DFT results

crystal; symmetry; case; functional; remark; surface energy [J/m²]
LaOBr(100) surface; #129; slab thickness = 12.3 Å; PBEsol; -; 0.69
MgSnBi2; I-42d; (110) surface, 7.1 Å film; PBEsol+D3(BJ); doubtful: it includes the strain energy of another functional's geometry; 0.60
MoPd5(10-10) surface; #189; slab thickness = 4.1 Å; r2SCAN; -; 1.98
GaAl2PSb2(100) surface; #44; slab thickness = 8.4 Å; HSE06; -; 0.61
MgTi2C(11-20) surface; #166; slab thickness = 6.1 Å; AM05; doubtful: it includes the strain energy of another functional's geometry; 2.35
MnCoGa(110) surface; #107; slab thickness = 6.3 Å; r2SCAN; doubtful; 1.57
YNi4Ga2Al; R-3m; (10-10) surface, 3.5 Å film; PBEsol; -; 1.83
ZrAu2(100) surface; #139; slab thickness = 8.9 Å; MACE-MPA-0 (machine-learned potential); -; 1.51
CaIn3Bi2; C2/c; (001) surface, 13.2 Å film; PBEsol; -; 0.49
AuCu5(100) surface; #65; slab thickness = 9.2 Å; WC; doubtful: it includes the strain energy of another functional's geometry; 1.68
Hf2PdP2; P63/mmc; (10-10) surface, 13.5 Å film; HSE06; doubtful: it includes the strain energy of another functional's geometry; 2.04
Pt2AuGa2(100) surface; #127; slab thickness = 11.1 Å; HSE06; doubtful: it includes the strain energy of another functional's geometry; 1.39